Compound, System, Method, Remark, "Coverage-averaged reaction energy, 0 → this coverage [eV]", Mean reaction energy between 1.9 nm⁻² and this coverage [eV]
"hydroxylated monoclinic ZrO2(001), with 7.5 bridging OH per nm², after replacing 3.7 OH per nm² by F", "reaction OH(surface) + HF(g) → F(surface) + H2O(g), 1.07 nm² slab cell", RPBE//r2SCAN+rVV10, not checked against measurements, -0.57, -0.55